According to r²SCAN+rVV10 shifted to the HSE06 gap, Tl3Er3ZrSe8 in R-3m (remark: 4f levels left out) has a computed onset above band gap of 0.97 eV, an onset of direct absorption at 10 per μm of 2.57 eV, a direct absorption at 589 nm of 0.49 per μm and an efficiency of an ideal solar cell 0.5 μm thick by direct absorption of 11.3 %.

According to r²SCAN+rVV10 shifted to the HSE06 gap, Cs2KNp3S8 in R3m has a computed onset above band gap of 0.07 eV, an onset of direct absorption at 10 per μm of 1.63 eV, a direct absorption at 589 nm of 8.1 per μm and an efficiency of an ideal solar cell 0.5 μm thick by direct absorption of 31.3 %.

At the r²SCAN+rVV10 shifted to the HSE06 gap level, PaBa2Sb3 in C2/m, no. 12 shows a computed onset above band gap of 0.16 eV, an onset of direct absorption at 10 per μm of 1.25 eV, a direct absorption at 589 nm of 38 per μm and an efficiency of an ideal solar cell 0.5 μm thick by direct absorption of 27.1 %.

According to r²SCAN+rVV10 shifted to the HSE06 gap, Rb2TlSb in P21/m has a computed onset above band gap of 0.02 eV, an onset of direct absorption at 10 per μm of 1.55 eV, a direct absorption at 589 nm of 24 per μm and an efficiency of an ideal solar cell 0.5 μm thick by direct absorption of 28.6 %.